Simulation summary

We ran HSE06 hybrid DFT on a nitrogen atom occupying an oxygen lattice site in ferroelectric orthorhombic HfO2 (charge +2, spin 1/2, on the O site with 3 Hf at a mean 2.10 Å, about C1 symmetry, nucleus: O with 1 N at 1.39 Å and 3 Hf at 2.21 to 2.42 Å, 1.39 Å from the atom with the most spin) (remark: the electron may be partly the host's own) and found that its integrated p spin density inside the atomic PAW sphere is 0.098 electrons.
When a boron atom occupying a silicon lattice site neighboring a gallium atom occupying a silicon lattice site in alpha-quartz SiO2 (P3_221, #154) (charge -1, spin 1/2, about C1 symmetry, nucleus: O with 1 B at 1.44 Å and 1 Si at 1.60 Å, 2.3 Å from the atom with the most spin) is calculated with HSE06 hybrid DFT, the integrated p spin density inside the atomic PAW sphere is 0.061 electrons.